DFT results

Task: estimate the HSE06 hybrid DFT result for Cs2Pb3 (C2/c).
Answer: computed smallest direct gap 0.30 eV, computed energy gap including spin-orbit interaction 0.18 eV and computed spin-orbit-corrected direct band-gap energy 0.26 eV

Task: estimate the HSE06 hybrid DFT result for CsGaCrF6 (Imma).
Answer: computed smallest direct gap 2.75 eV

Q: What does HSE06 hybrid DFT give for C18H17ClFNOS (P2_1)?
A: The computed smallest direct gap is 3.90 eV and the computed energy gap including spin-orbit interaction is 3.87 eV.

Task: estimate the HSE06 hybrid DFT result for TaP4S5Cl5 (P-1).
Answer: computed smallest direct gap 2.88 eV, computed energy gap including spin-orbit interaction 2.83 eV and computed spin-orbit-corrected direct band-gap energy 2.83 eV